DFT results

Ru13Ir3 in P4/mmm, tetragonal | r²SCAN | enthalpy of formation: 0.4 eV atom⁻¹
La4CoBi2 in Cmmm, orthorhombic | SevenNet-l3i5 (machine-learned potential) (remark: doubtful: it relaxed to a cell whose proportions differ from the given one's by over 8%) | enthalpy of formation: -0.6 eV atom⁻¹
Mn16SnGe in C2/m | LDA (remark: doubtful: it includes the strain energy of another functional's geometry) | enthalpy of formation: 0.1 eV atom⁻¹
ZrW3S5Te3 in P3m1 | r2SCAN+D3(BJ) | enthalpy of formation: -0.7 eV atom⁻¹
CaCrF6 in R-3m, rhombohedral | mBEEF | enthalpy of formation: -3.2 eV atom⁻¹
K3SeO4F in I4/mcm, tetragonal | WC (remark: doubtful: it includes the strain energy of another functional's geometry) | enthalpy of formation: -1.7 eV atom⁻¹
MgCdGe2P3As in P1, triclinic | HSE (remark: doubtful: it includes the strain energy of another functional's geometry) | enthalpy of formation: -0.3 eV atom⁻¹
VNbMoRu3 in P4mm, tetragonal | r²SCAN | enthalpy of formation: -0.2 eV atom⁻¹
BaAu2GeS2Se2 in P21212, orthorhombic | GGA-PBEsol | enthalpy of formation: -0.7 eV atom⁻¹
MgHg3S4 in P-43m, cubic | MACE-MPA-0 (machine-learned potential) | enthalpy of formation: -0.4 eV atom⁻¹
Lu2NiAl4Si2 in I4/mmm | GGA-PBEsol | enthalpy of formation: -0.6 eV atom⁻¹
WTaTe4 in Cmm2, orthorhombic | vdW-DF (remark: doubtful: it includes the strain energy of another functional's geometry) | enthalpy of formation: 0.0 eV atom⁻¹
Co2OS in I-42d, tetragonal | GGA-PBEsol (remark: not the ground state; doubtful) | enthalpy of formation: -0.5 eV atom⁻¹
BaPbRu2O6 in P3m1 | MS-B86bl (remark: doubtful: it includes the strain energy of another functional's geometry) | enthalpy of formation: -1.2 eV atom⁻¹
La2Au6In in Fm-3m, cubic | r²SCAN | enthalpy of formation: -0.6 eV atom⁻¹
D1a MoNi4 | optB86b-vdW | enthalpy of formation: -0.1 eV atom⁻¹
AuSO4 in I-4, tetragonal | revTPSS (remark: doubtful: it includes the strain energy of another functional's geometry) | enthalpy of formation: -0.6 eV atom⁻¹
Mn7Ga2O6 in C2/m, monoclinic | r²SCAN | enthalpy of formation: -1.4 eV atom⁻¹
K3CrO4 in I-42m | WC (remark: doubtful: it includes the strain energy of another functional's geometry) | enthalpy of formation: -2.0 eV atom⁻¹
K4Ta3NbO12 in Im-3m, cubic | r2SCAN+rVV10 (remark: doubtful: it includes the strain energy of another functional's geometry) | enthalpy of formation: -3.0 eV atom⁻¹
Ti3WO8 in Immm, orthorhombic | GGA-PBEsol (remark: doubtful) | enthalpy of formation: -2.8 eV atom⁻¹
Ca3Sc2Cr2As2O5 in I4/mmm, tetragonal | GGA-PBEsol | enthalpy of formation: -2.3 eV atom⁻¹
CaScSn6 in P4/mmm, tetragonal | TPSS (remark: doubtful: it includes the strain energy of another functional's geometry) | enthalpy of formation: -0.4 eV atom⁻¹
Mo5Ni in C2/m, monoclinic | HSE (remark: doubtful: it includes the strain energy of another functional's geometry) | enthalpy of formation: 0.3 eV atom⁻¹